First-principles data

formula  space group  system  theory  remark  ²⁹Si HFC Axx (principal value of smallest magnitude) [MHz]  median-magnitude eigenvalue of A(²⁹Si) [MHz]  largest-magnitude principal value of the ²⁹Si hyperfine tensor [MHz]
Si-I  -  S-Sb pair (S_Si–Sb_Si), charge 0, spin 1/2, about C3v symmetry, nucleus: Si with 4 Si at 2.36 Å, 4.46 Å from the atom with the most spin, mean of 3 alike  HSE06 hybrid DFT  the cell is far too small for this state; the isotropic part lacks core polarization  -13.8  -13.9  -14.0
beta-Si3N4  P63/m  Si-site Bi (Bi_Si), charge 0, spin 1/2, about Cs symmetry, nucleus: Si with 4 N at 1.67 to 1.75 Å, 1.67 Å from the atom with the most spin, mean of 2 alike  HSE06 hybrid DFT  this charge is never the stable one; the isotropic part lacks core polarization  5.99  8.81  9.34
4H-SiC  P63mc  S on C's site next to a vacancy of C, 4H polytype, charge +1, spin 1/2, on the hexagonal site of C and the quasi-cubic site of C, about Cs symmetry, nucleus: Si with 4 C at 1.88 to 1.91 Å, 3.1 Å from the atom with the most spin, mean of 2 alike  HSE06 hybrid DFT  the isotropic part lacks core polarization  -8.52  -8.59  -11.2
sinoite (Si2N2O)  -  B-O pair (B_Si–O_N), charge +1, spin 1/2, about C1 symmetry, nucleus: Si with 1 O at 1.60 Å and 3 N at 1.69 to 1.82 Å, 1.82 Å from the atom with the most spin  HSE06 hybrid DFT  the isotropic part lacks core polarization  24.0  24.5  25.2
monoclinic Ga2O3  -  Be-Si pair (Be_Ga–Si_Ga), charge +1, spin 1/2, on the Ga site with 4 O at a mean 1.84 Å and the Ga site with 4 O at a mean 1.84 Å, about Cs symmetry, nucleus: Si with 4 O at 1.64 to 1.65 Å, part of the defect, 3.22 Å from the atom with the most spin  HSE06 hybrid DFT  the isotropic part lacks core polarization  -0.18  1.25  1.26